First-principles data

r2SCAN on r2SCAN+rVV10 geometries run on (0001) face of beta-Si3N4 bearing 6.0 NH2 and 6.0 NH species per square nanometre, surface N atom (bonded to 2 H and Si, and to Al of the adsorbate; donating an H bond to N; level with the adsorbate-free surface's top heavy atom; one of 2 alike) beside the adsorbed product of the step N-H* + AlMe3 → N-AlMe2* + CH4, surface coverage 0.67 nm⁻² (remark: the product may have lower forms) finished: Bader charge of N (ground state) = -1.66 e, Bader charge of N (with the core hole, counting its charge) = -1.45 e, range of the initial-state N 1s shifts over the like atoms (highest less lowest) = 0.29 eV